First-principles data

Compound; Symmetry; System; Functional; Remark; Result
rock-salt ZrN; Fm-3m; -; r2SCAN meta-GGA; -; "density of states within about 0.2 eV of the Fermi level 0.323 states/eV per atom; mean Fermi velocity 10.48 10⁵ m/s"
Sn2HgS3; I4/mmm; -; DFT (PBEsol); -; "density of states within about 0.2 eV of the Fermi level 0.288 states/eV per atom; shear modulus (Hill average) 20.21 GPa; Young's modulus (Hill average) 54.96 GPa; elastic constant C11 104.4 GPa; elastic constant C12 63.14 GPa; elastic constant C13 39.62 GPa"
TiCu3Al2; P63/mmc; (10-10) surface, 7.1 Å film; DFT (PBEsol); -; density of states within about 0.2 eV of the Fermi level 0.686 states/eV per atom
AlCuNi; Cmcm, #63; (001)-oriented surface, 7.6 Å thick layer; HSE06 hybrid DFT; -; density of states within about 0.2 eV of the Fermi level 0.303 states/eV per atom
Al2NiPd3Zr2; P3m1, #156; (11-20)-oriented surface, 4.2 Å thick layer; HSE06 hybrid DFT; -; density of states within about 0.2 eV of the Fermi level 0.543 states/eV per atom
CuRu; P-6m2, #187; (11-20)-oriented surface, 7.8 Å thick layer; DFT (PBEsol); doubtful; density of states within about 0.2 eV of the Fermi level 1.307 states/eV per atom
MoTa3; Pmma, #51; (100)-oriented surface, 9.2 Å thick layer; r2SCAN meta-GGA; -; density of states within about 0.2 eV of the Fermi level 1.003 states/eV per atom
Al2Ca4N; -; film with its surfaces parallel to the (110) planes, approximately 8 Å thick, indexed in the unit cell of the ordered structure; r2SCAN meta-GGA; -; density of states within about 0.2 eV of the Fermi level 0.401 states/eV per atom